Simulation summary

DFT-HSE06 gives Cs2SiAs2 (space group P42/mcm) a calculated E_gap of 1.55 eV.

DFT-HSE06 gives Pb2Y2O7 (space group Fd-3m) a calculated E_gap of 2.32 eV.

DFT-r2SCAN gives CuGeSbI3 (space group P-3m1) an E_form of -0.21 eV/atom.

DFT-r2SCAN gives Nd3YSe6 (space group R3) a modulus of elasticity in shear of 19 GPa and a modulus of elasticity in tension of 52 GPa.

DFT-r2SCAN predicts that Ni11O10 (space group P-3m1) has a modulus of elasticity in shear of 97 GPa and a modulus of elasticity in tension of 251 GPa.

DFT-HSE06 gives Y2CrO6 (space group P21/m) a calculated E_gap of 3.20 eV.

derived from HSE06, and from the study of self-trapping (r2SCAN, with the carrier's self-interaction removed), with any spin-orbit correction predicts that Mg7Sn9F48 (space group R-3) has a calculated energy gap, corrected for any spin-orbit coupling, minus the depth of the self-trapped hole (STH) state measured from the VBM of 1.39 eV.

r2SCAN+rVV10 gives Cd3Se2S (space group Cc) a magnetic moment of 0.00 Bohr magnetons per atom.

PBEsol against the same mixture relaxed again predicts that CuMo2N3 (space group P-6m2) (compare: mixture) has a formation energy with respect to competing phases (PBEsol) of 30 meV atom⁻¹.

the study of a defect (r2SCAN, against HSE06's band edges) predicts that hydrogen in an interstitial position in BeSi3As2 (space group Cmc21) has a defect formation energy for a midgap Fermi level, minimized over the allowed atomic chemical potentials of 1.83 eV.

DFT-PBEsol gives a Ta2ReZn(331) slab (space group Fm-3m) a surface energy γ of 2.28 J m-2.

DFT-r2SCAN predicts that RhPd2As6 (space group P21/c) has a bulk modulus K of 127 GPa.

DFT-r2SCAN gives WAl12 (space group P3) a magnetic moment of 0.00 Bohr magnetons per atom.

r2SCAN+rVV10 gives alpha-bismuth tetratitanate a calculated E_gap of 2.54 eV. Experimentally, it has an optical gap of 3.24 eV (monoclinic, powder, UV-Vis diffuse reflectance).

r2SCAN+rVV10 gives Hg2CdBe3Te6 (space group I-42d) an E_form of -0.36 eV/atom.

DFT-HSE06 gives CsAgHfS3 (space group Cmcm) a calculated Eg^dir of 1.86 eV, a calculated electronic band gap Eg with SOC included of 1.85 eV, a calculated density of 5.58 g/cm³ and an energy above the convex hull of competing phases of 49 meV atom⁻¹.

DFT-HSE06 predicts that LiYAlPN4 (space group I-4) has a calculated Eg^dir of 4.88 eV and a calculated electronic band gap Eg with SOC included of 4.66 eV.

DFT-HSE06 predicts that Ag6Be3SnMoSiTe12 (space group Cm) has a calculated E_gap of 0.20 eV.

DFT-r2SCAN predicts that the (111) surface of Cs2NaBiO3 (space group P213) (remark: may be polar) has a surface energy γ of 0.32 J m-2.

a hydrogen-like model (on r2SCAN+rVV10's band mass) gives N on C's site in BaSrC3 (space group P21/m) (remark: a hydrogen-like estimate) a depth ΔE of the deepest defect level from the closer of Ec and Ev of 0.03 eV and a donor transition level of the dopant below the conduction-band minimum of 0.03 eV.

r2SCAN+rVV10 predicts that a neutral tellurium vacancy in Al2GeTe2 (space group P-3m1) (Te-rich) has a ΔEf of 3.19 eV.

r2SCAN+rVV10 gives Ni7Ga16CrS32 (space group C2/m) (remark: the magnetic order is undecided) a maximum local magnetic moment of 3.14 μB, a volume magnetization μ0M of 0.00 T and an energy gain of the FM state over the most stable alternative spin configuration of -23 meV per magnetic atom.

DFT-r2SCAN gives Zr4CAs (space group Cmc21) a calculated E_gap of 0.00 eV.

r2SCAN+rVV10 predicts that MgRhSb (space group Pnma) has a magnetic moment of 0.00 Bohr magnetons per atom.